We ran transition-state theory on ωB97M-V//r²SCAN+rVV10 on the reaction O-H* + Hf(NMe2)4 → O-Hf(NMe2)3* + HNMe2 (Hf(NMe2)4 = tetrakis(dimethylamido)hafnium) at a full inhibitor layer of 1-octanethiol (bound by OctSH + OH* → C8H17S* + H2O; 4.2 per nm²), less one molecule per cell, on amorphous HfO2 with 6.7 OH per nm² (1.19 nm² cell, gas at 10 Pa) (remark: not checked against measurements; an unconfirmed saddle; one patch of a glass that a learned potential made; with estimated vibrations) and found that its log10 of the rate constant of the reaction from the adsorbed state in s⁻¹ (250 °C) is -8.1.
When the reaction Ru(EtCp)2 → C14H17Ru* + H* (by C-H scission, with the H going to the surface's O; Ru(EtCp)2 = bis(ethylcyclopentadienyl)ruthenium) on Mo(110), with half a layer of O in threefold hollows (2×1) (1.12 nm² cell, gas at 10 Pa) is calculated with transition-state theory on rev-vdW-DF2//r²SCAN+rVV10 (remark: this method missed its lab check on sticking probabilities; crowded by its periodic images; with estimated vibrations), the log10 of the rate constant of the reaction from the adsorbed state in s⁻¹ (250 °C) is 8.7.
When the reaction [C8H18O3P]* + Mo(CO)6 → [C8H18O3P]Mo(CO)5* + CO at a full inhibitor layer of octylphosphonic acid (bound by OctPO3H2 + OH* → PC8H18O3* + H2O; 4.1 per nm²), less one molecule per cell, on amorphous SiO<sub>2</sub> with 4.1×10¹⁴ OH/cm² (1.45 nm² surface unit cell) is calculated with HSE06-D3(BJ)//r²SCAN+rVV10 (remark: not checked against measurements; one patch of a glass that a learned potential made; the reference layer relaxed to a lower form; the slab has a lower form), the reaction energy (from the separated reactants to the adsorbed products) is 1.22 eV.
We ran r²SCAN+rVV10 on the reaction [C6H5N]H* + Ru(acac)3 → [C6H5N]Ru(acac)2* + Hacac (Ru(acac)3 = tris(acetylacetonato)ruthenium) at a full inhibitor layer of aniline (bound by aniline → C6H6N* + ½ H2; 1.9 per nm²) on bare Ru(0001) (1.57 nm² cell) (remark: not checked against measurements) and found that its reaction energy (from the separated reactants to the adsorbed products) is -0.79 eV and its reaction energy (from the separated reactants to the separated products) is -0.73 eV.
When the reaction Mo(CO)6 → Mo(CO)5* + CO* at a full inhibitor layer of ethanethiol (bound by EtSH → C2H5S* + ½ H2; 5.0 per nm²) on bare TiN(100) (1.78 nm² cell, gas at 10 Pa) is calculated with transition-state theory on r²SCAN+rVV10 (remark: not checked against measurements; its electronic state is in doubt; the product can fall back, so it assumes a further step that takes 1 s; with estimated vibrations), the log10 of the net rate per site in s⁻¹, ignoring competing reactions (150 °C) is -23.4, the log10 of the net rate per site in s⁻¹, ignoring competing reactions (250 °C) is -21.1 and the log10 of the net rate per site in s⁻¹, ignoring competing reactions (350 °C) is -20.2.
We ran r²SCAN+rVV10 on the reaction [C4H9S]* + Mo(cht)(CO)3 → [C4H9S]Mo(cht)(CO)2* + CO (Mo(cht)(CO)3 = tricarbonyl(cycloheptatriene)molybdenum) at a full inhibitor layer of butanethiol (bound by BuSH → C4H9S* + ½ H2; 6.1 per nm²) on pristine W(110) (1.48 nm² surface unit cell) (remark: not checked against measurements; from a constrained structure, not a true saddle) and found that its transition-state energy (relative to the separated reactants) is 7.48 eV.
We ran HSE06-D3(BJ)//r²SCAN+rVV10 on the reaction Ru(dmbd)(CO)3 → Ru(dmbd)(CO)2* + CO (Ru(dmbd)(CO)3 = tricarbonyl(2,3-dimethylbutadiene)ruthenium) on Si(100)-(2×1), with one NH2 and one H on each dimer, and every NH2 on the same side of the row (1.18 nm² cell) (remark: r2SCAN+rVV10 missed its lab check on barriers) and found that its activation barrier (from the adsorbed state) is 1.67 eV and its transition-state energy (relative to the separated reactants) is 0.99 eV.
We ran transition-state theory on rev-vdW-DF2//r²SCAN+rVV10 (no better than guessing on published processes) on the initial uptake of (1,3-cyclohexadiene)(methylcyclopentadienyl)iridium with no inhibitor on bare Cu(111) vs. a-SiO<sub>2</sub> (4.1 OH/nm²) (partial pressure of the precursor: 10 Pa) (remark: this method missed its lab check on sticking probabilities; first steps on ideal surfaces, not a film's selectivity; one patch of a glass that a learned potential made; the limits are for a further step that takes 1 s or no time; the slab has a lower form; this approach missed its lab check on selectivity) and found that its lower limit of log10 of the uptake rate on Cu(111) over that on SiO2 (150 °C) is -3.1, its lower limit of log10 of the uptake rate on Cu(111) over that on SiO2 (250 °C) is -3.1, its lower limit of log10 of the uptake rate on Cu(111) over that on SiO2 (350 °C) is -2.4, its upper limit of log10 of the uptake rate on Cu(111) over that on SiO2 (150 °C) is -0.4, its upper limit of log10 of the uptake rate on Cu(111) over that on SiO2 (250 °C) is 1.6 and its upper limit of log10 of the uptake rate on Cu(111) over that on SiO2 (350 °C) is 3.2.
When the reaction [C5H4N]H* + MoCl5 → [C5H4N]MoCl4* + HCl at a full inhibitor layer of pyridine (bound by pyridine → C5H4N* + H*; 2.0 per nm²) on model native oxide of Mo: a-MoO<sub>3</sub>, 4.1 OH nm⁻² (1.46 nm² surface unit cell) is calculated with rev-vdW-DF2//r²SCAN+rVV10 (remark: not checked against measurements; a structure isn't fully relaxed; its electronic state is in doubt; may be too low, as electrons probably enter the slab's coarsely sampled conduction band; one patch of a glass that a learned potential made), the reaction energy (from the separated reactants to the adsorbed products) is -1.23 eV.
When the reaction HfCl4 → HfCl3* + Cl* at a full inhibitor layer of pyridine (bound by pyridine → C5H4N* + ½ H2; 4.2 per nm²) on pristine Pt(111) (1.67 nm² surface unit cell) is calculated with r²SCAN+rVV10 (remark: not checked against measurements; the inhibitors move aside, over an unknown barrier), the transition-state energy (relative to the separated reactants) is 0.92 eV, the activation barrier (from the adsorbed state) is 1.52 eV, the shift of the transition-state energy by the inhibitor (inhibited less uninhibited surface, each at its best site) is 2.61 eV and the reaction energy (from the separated reactants to the adsorbed products) is 0.92 eV.
We ran transition-state theory on optB88-vdW//r²SCAN+rVV10 on tetrakis(dimethylamido)hafnium adsorbed on a full inhibitor layer of (dimethylamino)trimethylsilane (bound by SiMe3(NMe2) + H* → SiC3H9* + C2H7N; 2.8 per nm²) on wz-CoO(0001) with 5.7 bridging OH nm⁻², as a model of the native oxide on cobalt (1.40 nm² surface unit cell) (remark: not checked against measurements; this method nearly closes the oxide's gap; with estimated vibrations) and found that its log10 of the rate constant of molecular desorption in s⁻¹ (150 °C) is 11.0 and its log10 of the rate constant of molecular desorption in s⁻¹ (250 °C) is 12.5.
When the reaction N-H* + Ru(EtCp)2 → N-Ru(EtCp)* + EtCpH (Ru(EtCp)2 = bis(ethylcyclopentadienyl)ruthenium) at a full inhibitor layer of pinacolborane (bound by HBpin + H* → BC6H12O2* + H2; 1.7 per nm²), less one molecule per cell, on amorphous Si<sub>3</sub>N<sub>4</sub> surface with 4.3 NH<sub>2</sub> nm⁻² and 4.3 NH nm⁻² (supercell area 1.16 nm², p<sub>gas</sub> = 10 Pa) is calculated with transition-state theory on rev-vdW-DF2//r²SCAN+rVV10 (remark: not checked against measurements; its edge-sharing tetrahedra may be unusually reactive; one patch of a glass that a learned potential made; the slab has a lower form; with estimated vibrations), the log10 of the net rate per site in s⁻¹, ignoring competing reactions (150 °C) is -19.6, the log10 of the net rate per site in s⁻¹, ignoring competing reactions (250 °C) is -15.2 and the log10 of the net rate per site in s⁻¹, ignoring competing reactions (350 °C) is -12.2.
We ran transition-state theory on r²SCAN+rVV10 on the reaction [C6H6N]* + HfCp2Me2 → Me* + [C6H6N]Hf(C5H5)2Me (HfCp2Me2 = bis(cyclopentadienyl)dimethylhafnium) at a full inhibitor layer of aniline (bound by aniline → C6H6N* + ½ H2; 5.4 per nm²) on bare Cu(111) (1.48 nm² cell, gas at 10 Pa) (remark: not checked against measurements; a higher saddle may lie on the way; a surface atom is drawn up, over an unknown barrier; an inhibitor lifts off the surface, over an unknown barrier; from a constrained structure, not a true saddle; includes a rearrangement of the surface; the top may be a constrained point on the way into the layer; with estimated vibrations) and found that its Arrhenius activation energy of the reaction from the adsorbed state (250 °C) is 2.15 eV, its log10 of the prefactor of the reaction from the adsorbed state in s⁻¹ (250 °C) is 12.0, its log10 of the rate constant of the reaction from the adsorbed state in s⁻¹ (250 °C) is -8.7, its log10 of the reverse rate constant in s⁻¹ (250 °C) is 0.9 and its log10 of the reaction probability per collision (250 °C) is -22.9.
We ran transition-state theory on HSE06-D3(BJ)//r²SCAN+rVV10 on H2 adsorbed on amorphous Ta2O5 with 4.7 OH per nm², carrying the product of O-H* + Ru(acac)3 → O-Ru(acac)2* + Hacac (1.27 nm² cell, gas at 10 Pa) (remark: not checked against measurements; a structure isn't fully relaxed; one patch of a glass that a learned potential made; the slab has a lower form) and found that its log10 of the equilibrium fractional coverage by the intact molecule, ignoring reactions (250 °C) is -4.0.
When the reaction Hf(NMe2)4 → C8H23HfN4* + H* (by C-H scission, on the surface's metal atoms; Hf(NMe2)4 = tetrakis(dimethylamido)hafnium) at a full inhibitor layer of aniline (bound by aniline → C6H6N* + ½ H2; 3.9 per nm²), less one molecule per cell, on bare TaN(100) (cubic, distorted) (1.54 nm² surface unit cell) is calculated with r²SCAN+rVV10 (remark: not checked against measurements; from a constrained structure, not a true saddle; its electronic state is in doubt; the ideal slab's distortion is peculiar to this cell), the transition-state energy (relative to the separated reactants) is -0.03 eV and the shift of the transition-state energy by the inhibitor (inhibited less uninhibited surface, each at its best site) is 3.39 eV.
When the reaction O-H* + MoCl5 → O-MoCl4* + HCl at a full inhibitor layer of 1,2-ethanedithiol (bound by ethanedithiol + OH* → C2H5S2* + H2O; 2.7 per nm²) on amorphous Al<sub>2</sub>O<sub>3</sub> with 7.2×10¹⁴ OH/cm² (supercell area 1.11 nm², p<sub>gas</sub> = 10 Pa) is calculated with transition-state theory on optB88-vdW//r²SCAN+rVV10 (remark: not checked against measurements; an unconfirmed saddle; one patch of a glass that a learned potential made; the separated products may be too high; the slab has a lower form; with estimated vibrations), the log10 of the net rate per site in s⁻¹, ignoring competing reactions (250 °C) is -5.8, the log10 of the net rate per site in s⁻¹, ignoring competing reactions (400 °C) is -5.0 and the log10 of the net rate per site in s⁻¹, ignoring competing reactions (550 °C) is -4.5.
We ran transition-state theory on ωB97M-V//r²SCAN+rVV10 on the reaction O-[C3H9Si]* + HfCl4 → O-HfCl3* + [C3H9Si]Cl at a full inhibitor layer of (dimethylamino)trimethylsilane (bound by SiMe3(NMe2) + H* → SiC3H9* + C2H7N; 3.3 per nm²), less one molecule per cell, on Si0.5Ge0.5(100), with OH on each dimer's Si and H on its Ge, on alternate sides of the row (1.22 nm² cell, gas at 10 Pa) (remark: not checked against measurements; one random arrangement of the alloy; with estimated vibrations) and found that its log10 of the rate constant of the reaction from the adsorbed state in s⁻¹ (250 °C) is -9.3.
We ran transition-state theory on rev-vdW-DF2//r²SCAN+rVV10 (no better than guessing on published processes) on the initial uptake of bis(ethylbenzene)molybdenum with no inhibitor on a-MoO<sub>3</sub> (4.1 OH/nm², model of Mo native oxide) vs. a-SiO<sub>2</sub> (4.1 OH/nm²) (partial pressure of the precursor: 10 Pa) (remark: this method missed its lab check on sticking probabilities; first steps on ideal surfaces, not a film's selectivity; one patch of a glass that a learned potential made; the limits are for a further step that takes 1 s or no time; the slab has a lower form; this approach missed its lab check on selectivity; uptake on SiO2 is rough; uptake on oxidised Mo may be too high) and found that its lower limit of log10 of the uptake rate on oxidised Mo over that on SiO2 (150 °C) is 6.5, its lower limit of log10 of the uptake rate on oxidised Mo over that on SiO2 (250 °C) is 6.4, its lower limit of log10 of the uptake rate on oxidised Mo over that on SiO2 (350 °C) is 6.3, its upper limit of log10 of the uptake rate on oxidised Mo over that on SiO2 (150 °C) is 8.9, its upper limit of log10 of the uptake rate on oxidised Mo over that on SiO2 (250 °C) is 10.9 and its upper limit of log10 of the uptake rate on oxidised Mo over that on SiO2 (350 °C) is 12.3.
When the reaction C6H11O* + H2O → C6H12O + OH* at a full inhibitor layer of 3-hexyne (bound by hexyne + H* → C6H11*; 2.7 per nm²) on W native oxide, modeled as a-WO<sub>3</sub> with 4.1 OH/nm² (supercell area 1.46 nm², p<sub>gas</sub> = 10 Pa) is calculated with transition-state theory on optB88-vdW//r²SCAN+rVV10 (remark: r2SCAN+rVV10 missed its lab check on layers' densities and losses; one patch of a glass that a learned potential made; the loss may only thin the layer), the log10 of the net rate per site in s⁻¹, ignoring competing reactions (150 °C) is -12.9, the log10 of the net rate per site in s⁻¹, ignoring competing reactions (250 °C) is -10.4, the log10 of the net rate per site in s⁻¹, ignoring competing reactions (350 °C) is -8.7 and the log10 of the net rate per site in s⁻¹, ignoring competing reactions (450 °C) is -7.5.
We ran r²SCAN+rVV10 on the reaction Ge-H* + MoCl5 → Ge-MoCl4* + HCl on Ge(100)-(2×1):H with one H per dimer atom (1.28 nm² surface unit cell) and found that its length of the new Mo-Ge bond in the product is 2.56 Å.
We ran transition-state theory on HSE06-D3(BJ)//r²SCAN+rVV10 on the reaction Mo(NtBu)2(NMe2)* + H2 → MoH(NtBu)2* + HNMe2 on hydroxylated monoclinic ZrO2(-111), with 4.5 bridging OH per nm², carrying the product of O-H* + Mo(NtBu)2(NMe2)2 → O-Mo(NtBu)2(NMe2)* + HNMe2 (supercell area 1.33 nm², p<sub>gas</sub> = 10 Pa) (remark: not checked against measurements) and found that its log10 of the net rate per site in s⁻¹, ignoring competing reactions (150 °C) is -17.4, its log10 of the net rate per site in s⁻¹, ignoring competing reactions (250 °C) is -13.6, its log10 of the net rate per site in s⁻¹, ignoring competing reactions (350 °C) is -11.0 and its log10 of the net rate per site in s⁻¹, ignoring competing reactions (450 °C) is -9.1.